{"compound": "SrCaZnSb2", "space_group": "Cmc21", "method": "r2SCAN+rVV10", "vibrational Helmholtz free energy at 50 K [meV atom⁻¹]": 22, "vibrational Helmholtz free energy at 100 K [meV atom⁻¹]": 16, "vibrational Helmholtz free energy at 200 K [meV atom⁻¹]": -10, "vibrational Helmholtz free energy at 298 K [meV atom⁻¹]": -47, "vibrational Helmholtz free energy at 600 K [meV atom⁻¹]": -205, "vibrational Helmholtz free energy at 1000 K [meV atom⁻¹]": -474}
{"compound": "KZn2(BO3)Cl2", "space_group": "R32", "system": "electron carriers", "method": "HSE06 + SOC", "Seebeck coefficient at room temperature and a carrier concentration of 1e+18 cm⁻³ [μV/K]": -402, "Seebeck coefficient at room temperature and a carrier concentration of 1e+19 cm⁻³ [μV/K]": -212, "Seebeck coefficient at room temperature and a carrier concentration of 1e+20 cm⁻³ [μV/K]": -68}
{"compound": "LaTa7O19", "space_group": "P-6c2", "method": "DFT (r2SCAN)", "highest polar LO phonon frequency [cm-1]": 991}
{"compound": "RbLaO2", "space_group": "R-3m", "system": "holes", "method": "r2SCAN + SOC", "peak τ-scaled power factor σS²/τ at room temperature [×10¹⁰ W/(m K² s)]": 26, "peak τ-scaled power factor σS²/τ at 600 K [×10¹⁰ W/(m K² s)]": 43, "peak τ-scaled power factor σS²/τ at 900 K [×10¹⁰ W/(m K² s)]": 47}